Simulation summary

Calculations on the reaction Zn-O + H2O → Zn-OH + H-O of one molecule with one Zn-O bond in amorphous-phase ZnSnO$_{3}$ (at one 2 Å bond picked for a low transition state, with the attacked Zn bonded to 4 O, and the leaving O to 2 Zn and 1 Sn at angles of 97° and 125° to the bond, with the molecule beside it, before it reacts) with r2SCAN+rVV10 (remark: a learned potential made the glass; other bonds change too) yield a Bader charge on Zn at the site of attack of 1.34 e, an AIM charge on the departing oxygen atom of -1.26 e, a Bader charge of the oxygen from the molecule of -1.32 e and a Bader charge of the transferred hydrogen of 0.65 e. With r²SCAN, we obtain for a Zn atom (bonded to 4 O; 3.52 Å from the defect) at an O vacancy (charge 0; the missing O was bonded to 1 In and 2 Ga; nearest metals In at 1.6 Å, Ga at 1.7 Å, Ga at 2.2 Å, Zn at 3.4 Å and Zn at 3.5 Å) in amorphous In-Ga-Zn oxide (In:Ga:Zn = 2:1:1) (remark: not checked against measurements; a learned potential made the glass; with the core hole its sign may differ) a Zn 1s XPS binding energy shift (initial-state approximation) referenced to the mean of all Zn sites in the defect-free film of -0.05 eV and a change in the atom's initial-state Zn 1s binding energy on introducing the defect of -0.54 eV. Calculations on the reaction CH3CH(CH3)OH* → CH3C(CH3)OH* + H* on Ru(0001) precovered with 2.9 tmm per nm² (1.02 nm² cell, tmm: trimethylenemethane) with optB88-vdW//rev-vdW-DF2 (remark: the same calculation in rev-vdW-DF2 missed its lab check on clean surfaces' barriers) yield a barrier height from the adsorbed reactant to the transition state of 1.56 eV and a TS energy vs. gas-phase reactant of 1.10 eV. Calculations on a Zn atom (bonded to 4 O; 3.08 Å from the defect) at interstitial H (charge -1; as a hydroxyl; nearest metals Ga at 2.4 Å, In at 2.5 Å, Ga at 2.5 Å, Zn at 2.6 Å and Zn at 2.6 Å) in amorphous In-Ga-Zn-O (In:Ga:Zn = 5:1:6) with LAK on r2SCAN geometries (remark: such values missed their lab check; a learned potential made the glass; it may ionize in a larger cell; metals trap two of the electrons, and in HSE06 such forms are almost never as stable as charge +1; includes a lasting rearrangement of the glass; the sign means little, as η is near 1) yield a C_Q(⁶⁷Zn) of 20.1 MHz.